DFT results

an O vacancy in amorphous InGaZnO4 of low density (5.53 g/cm³), 168-atom sample no. 4; HSE06 (relaxed in HSE06) + transition-state theory with r²SCAN prefactors (remark: a learned potential made the glass; not checked against measurements; corrected for the glass's own relaxation); log10 D_eff [cm²/s] (T = 100 °C, E_F = CBM, trapping at q = 0) -24.5; log10 D_eff [cm²/s] (T = 200 °C, E_F = CBM, trapping at q = 0) -19.3; log10 D_eff [cm²/s] (T = 300 °C, E_F = CBM, trapping at q = 0) -15.9; log10 D_eff [cm²/s] (T = 400 °C, E_F = CBM, trapping at q = 0) -13.5
2H-MoS₂, Ge substituting for S; r²SCAN+rVV10 with HSE06 band edges; ZPL position for hole capture by a center of charge -2 1.00 eV; Franck-Condon shift d_FC for capture of a hole by a center of charge -2 0.10 eV; mean phonon energy ħω for hole capture at q = -2 25 meV; lower bound on the HR factor for hole capture at charge -2 4.0; crossing-point barrier for nonradiative multiphonon hole capture by the center in charge state -2 2.03 eV; emission bandwidth at 300 K for hole capture by a center of charge -2 0.18 eV
Si3H8 adsorbed on Si-terminated TiSi(210) (axes b < c < a); optB88-vdW//rev-vdW-DF2 (remark: the same calculation in rev-vdW-DF2 missed its lab check on binding energies; an adsorbate has partly split); ΔG of adsorption at 200 °C and a pressure of 10 Pa, harmonic adsorbate model -0.70 eV; ΔG of adsorption at 300 °C and a pressure of 10 Pa, harmonic adsorbate model -0.39 eV; ΔG of adsorption at 400 °C and a pressure of 10 Pa, harmonic adsorbate model -0.07 eV
dissociation of [TaF₅(OH)]⁻ into [TaOF₅]²⁻ and H⁺ in water; ωB97M-V/SMD//B3LYP-D4 with no outer waters and a literature proton hydration energy (remark: this method missed its lab check; the method's mean absolute error on like measurements is 4.1 log units); ionisation constant pKa at 25 °C 7.4; Δ_rG° at 25 °C 42.1 kJ mol⁻¹
rutile-phase TiO₂ containing 1 Ta in place of Ti and 1 N in place of O per 16 formula units, single-domain Cm phase, lowest-energy configuration sampled, clamped at its stress-free lattice, 0 K, parent rutile axes ordered a ≤ b; PBEsol (remark: the same calculation in r2SCAN+rVV10 missed its lab check; a very soft mode makes the permittivity uncertain along one axis; functionals disagree over twofold along one direction; functionals disagree on how polar it is; the cell is polar, so this may be a frozen ferroelectric's response; undoped rutile TiO2 comes out much too soft); smallest principal component of the static permittivity tensor 144; median eigenvalue of the static permittivity tensor ε_s 373; static dielectric constant κ along the highest-permittivity principal axis 830
pristine TiN(100), reaction [C4H9S]* + Mo(MeCp)(CO)2(NO) → [C4H9S]Mo(MeCp)(CO)(NO)* + CO (Mo(MeCp)(CO)2(NO) = dicarbonyl(methylcyclopentadienyl)(nitrosyl)molybdenum) at a full inhibitor layer of butanethiol (bound by BuSH → C4H9S* + ½ H2; 5.6 per nm²), less one molecule per cell,, supercell area of 1.78 nm²; rev-vdW-DF2//r²SCAN+rVV10 (remark: not checked against measurements; an unconfirmed saddle; other bonds change too; the reference layer relaxed to a lower form); E_TS − E(separated reactants) 2.06 eV; activation barrier relative to the adsorbed state 2.54 eV
hexagonal VSi₂, single-crystalline, specularity parameter p = 0, average over crystal orientations; PBEsol + a Boltzmann size-effect model (remark: not checked against measurements; its bulk resistivity comes from a calculation that missed its lab check); ρ(295 K) of a square wire, w = h = 5 nm 85.7 micro-ohm cm; ρ(295 K) of a square wire, w = h = 10 nm 68.0 micro-ohm cm; ρ(295 K) of a square wire, w = h = 20 nm 59.3 micro-ohm cm; ρ(295 K) of a square wire, w = h = 50 nm 54.3 micro-ohm cm
CHCCHCHCCH(ads) → CHCCHCHC(ads) + CH(ads) on W(110); RPBE//rev-vdW-DF2 (remark: not checked against measurements); reaction energy E_rxn, non-interacting separate adsorbates -0.01 eV
protonolysis reaction TaCl₅(g) + HCOOH(g) → Ta(HCOO)Cl₄(g) + HCl(g); PW6B95-D3(BJ)//ωB97X-D3(BJ) (remark: the same calculation in ωB97M-V missed its lab check on transition metals' reaction enthalpies); enthalpy of reaction at 298 K -19.9 kJ mol⁻¹
decomposition of surface-bound RuO₃(OH) to surface-bound RuO₄ and hydrogen adatom on Ru(101̄1); rev-vdW-DF2 (remark: this method missed its lab check; a bond is so stretched that an adsorbate may be little more than its pieces; the barrier may be far too high, as the path may not begin at the reactant's lowest pose); E_a from the adsorbed reactant 1.33 eV
an isolated pair of neutral Rh and Os atoms, lowest electronic state found, spin-unrestricted; scalar-relativistic MP2 (remark: less sure, as one determinant describes the pair poorly; unlike r2SCAN's); net number of unpaired electrons at 1 Å 1; net number of unpaired electrons at 2 Å 1; net number of unpaired electrons at 2.2 Å 7
AlN (P63mc), ordered alloy with B on 1 of 6 Al sites, wurtzite structure, neutral Al5BN6 cell of symmetry P31m, in tension along [0001], other stresses relaxed; r²SCAN; strain perpendicular to both the pulling direction and [21̄1̄0] at 1% axial extension -0.2 %; strain perpendicular to both the pulling direction and [21̄1̄0] at 2.5% axial extension -0.4 %; strain perpendicular to both the pulling direction and [21̄1̄0] at 5% axial extension -0.8 %; strain perpendicular to both the pulling direction and [21̄1̄0] at 6.2% axial extension -1.0 %; strain perpendicular to both the pulling direction and [21̄1̄0] at 7.5% axial extension -1.1 %; strain perpendicular to both the pulling direction and [21̄1̄0] at 8.1% axial extension -1.2 %
amorphous In-Ga-Zn-O (In:Ga:Zn = 3:1:2), H atom (neighbours In at 1.84 Å (which has 4 O), In at 2.04 Å (5 O); nearest O at 2.76 and 2.77 Å) at an O vacancy holding two H (charge +2; as one H on metal and a hydroxyl; the missing O was bonded to 2 In, 1 Ga and 1 Zn; nearest metals In at 2.0 Å, In at 2.2 Å, Ga at 2.2 Å, Zn at 2.9 Å and Ga at 3.4 Å); LAK on r²SCAN geometries (remark: such values missed their lab check, which had only other elements; a learned potential made the glass); ²H NMR quadrupolar coupling parameter C_Q 0.056 MHz; η_Q 0.18
SiCl3N(CH3)2 adsorbed on Mo/Si-terminated tetragonal MoSi2(110); optB88-vdW//rev-vdW-DF2 (remark: the same calculation in rev-vdW-DF2 missed its lab check on binding energies); ΔG of adsorption at 200 °C and a pressure of 10 Pa, harmonic adsorbate model -0.32 eV; ΔG of adsorption at 300 °C and a pressure of 10 Pa, harmonic adsorbate model -0.03 eV; ΔG of adsorption at 400 °C and a pressure of 10 Pa, harmonic adsorbate model 0.25 eV
gas-phase reaction CuCl(py) → CuCl + pyridine, py: pyridine; ωB97M-V//PBE0-D3(BJ) (remark: this method missed its lab check; unsure, as CCSD(T) disagrees); bond dissociation enthalpy at 298 K 176.7 kJ mol⁻¹; ΔG_r at 298 K and 1 bar 132 kJ mol⁻¹; ΔG_r at 500 K and 1 bar 100 kJ mol⁻¹; ΔG_r at 700 K and 1 bar 68 kJ mol⁻¹
a-Si₂N₂O, reaction Si-O + H2O → Si-OH + H-O of one molecule with one Si-O bond, attack at the Si of one SiO3N1 unit, 1.61 Å bond taken as typical, leaving O shared by 2 Si with a bridging angle of 122°; r²SCAN+rVV10 (remark: this method missed its lab check on reaction energies; a learned potential made the glass; other bonds change too; the attacked bond doesn't fully break); net reaction energy E_rxn (reference: molecule in vacuum and empty glass matrix, negative values favorable) 1.45 eV